Formula  Space group  Case  Theory  Result
Al4W24BaGe2B24  P-42m, #111  -  r²SCAN  net magnetization 0.00 Bohr magnetons per atom
Mg8Th6Na2RbP8N6H  I4/mmm, #139  -  r2SCAN+rVV10  ΔEf -1.28 eV atom⁻¹
NaF2  Pnnm  -  HSE06  ΔEf -1.80 eV atom⁻¹
Pb2MoO4(SO4)  I-4  (101) surface  r2SCAN+rVV10  surface energy per unit area 0.49 J/m^2
Co16B15  Cm, #8  -  r²SCAN  ΔEf -0.24 eV atom⁻¹
TaKN2  R3, #146  He_i  r²SCAN  binding energy of a single interstitial He atom -0.01 eV; lattice volume expansion due to a single helium interstitial 0.1 Å³; net spin moment change of the simulation cell after inserting one helium atom 0.00 μB
Li2LaScO4  I-42m  -  HSE06  ΔEf -2.92 eV atom⁻¹
BeAg2SiSe2S2  C2, #5  -  r2SCAN+rVV10  ΔEf -0.56 eV atom⁻¹